{"formula": "Sm-substituted polar orthorhombic ZrO2 with Sm on 18.8% of cation sites and 4.69% of the O sites vacant to compensate it", "case": "zero stress, single Zr26Sm6O61 SQS, single domain, axis 1 ∥ long axis, axis 3 ∥ P (fluorite reference)", "xc": "r2SCAN+rVV10", "remark": "not checked against measurements; the polar phase is strongly distorted", "elastic constant C44 [GPa]": 66, "elastic constant C55 [GPa]": 58, "elastic constant C66 [GPa]": 70}
{"formula": "HfO2", "sg": "Pca2_1, #29", "case": "molybdenum atom occupying a hafnium lattice site (Mo_{Hf})", "xc": "HSE06", "emission width at 300 K (electron capture at charge +1) [eV]": 0.72}
{"formula": "InGaZnO4 (R3m) with Nb on 11.1% of the Ga sites (1.4×10²¹ cm⁻³)", "case": "crystal with Ga and Zn in separate layers, periodic array of neutral dopants, at the undoped r2SCAN lattice, site symmetry m, no spin-orbit coupling", "xc": "r2SCAN", "remark": "not checked against measurements; another form is close in energy, and other methods may prefer it", "share of the conduction band edge on Nb [%]": 0.9, "spin splitting of the conduction band edge (minority minus majority) [eV]": 0.017}
{"formula": "InGaZnO4 in the amorphous phase", "case": "Zn atom (neighbours O at 1.92, 1.93 and 2.02 Å; H at 1.87 Å; nearest metal Ga at 2.93 Å; 1.87 Å from the defect) at an O vacancy holding one H (charge +1; as H on metal; the missing O was bonded to 2 In and 2 Zn; nearest metals Zn at 1.9 Å, In at 2.0 Å, In at 2.4 Å, Zn at 2.5 Å and Zn at 3.8 Å)", "xc": "r2SCAN", "remark": "such values missed their lab check; a learned potential made the glass; the sign means little, as η is near 1", "quadrupole coupling C_Q of ⁶⁷Zn [MHz]": -27.7, "field-gradient asymmetry η": 0.97}
{"formula": "Pt2Si", "sg": "I4/mmm", "case": "(211) surface, outer planes as cut: Pt/Pt/Si/Pt at depths of 0.0/0.8/1.3/1.7 Å, axes: 4.0 × 4.0 × 6.0 Å", "xc": "optB88-vdW//rev-vdW-DF2", "remark": "not checked against measurements", "surface energy (at mid-range chemical potentials) [J/m2]": 1.90}
{"formula": "alpha-quartz SiO2", "case": "zirconium–vacancy defect pair (Zr_{Si}–V_{O}), charge +1, spin 1/2, about C1 symmetry, nucleus: O with 2 Si at 1.60 to 1.61 Å, 3.83 Å from the atom with the most spin", "xc": "HSE06", "remark": "this charge is never the stable one", "isotropic ¹⁷O hyperfine coupling a [MHz]": -2.96, "axial ¹⁷O hyperfine coupling b (A∥ = a + 2b) [MHz]": -0.69, "quadrupole coupling eQVzz/h of ¹⁷O [MHz]": -5.34, "field-gradient asymmetry η": 0.18, "net spin on the atom (in its Voronoi cell) [electrons]": 0.004, "net p spin on the atom (in its PAW sphere) [electrons]": 0.003}
{"formula": "(2×1)-reconstructed Si0.5Ge0.5(100) surface with every dimer atom capped by a single Cl", "case": "one impact of a neutral 25 eV Ar atom, incident along the normal, on a line that passes 0.53 Å from Cl 2.0 Å above the top and 1.22 Å from Ge at the top, slab at 0 K, depths below the host's highest atom, negative above it", "xc": "r2SCAN molecular dynamics", "remark": "one trajectory, not a mean", "depth of the projectile (at 43.2 fs) [Å]": -2.91, "depth of the projectile (at 55.9 fs) [Å]": -2.92, "depth of the projectile (at 87.9 fs) [Å]": -3.43, "depth of the projectile (at 118.9 fs) [Å]": -4.25, "depth of the projectile (at 133.9 fs) [Å]": -4.66, "depth of the projectile (at 163.9 fs) [Å]": -5.50}
{"formula": "HfZrO4", "sg": "P-1, #2", "case": "tungsten atom occupying a hafnium lattice site (W_{Hf}), ordered phase of the alloy", "xc": "G₀W₀@r2SCAN + r2SCAN relaxation energies", "remark": "spin-orbit coupling matters here, and is left out; less sure for a partly filled d or f shell; a charge may not be stable; the carriers may be the host's own; the host's gap may be too narrow; not converged with the cell's size; not checked against measurements", "transition level above valence band (-1/-2) [eV]": 5.40}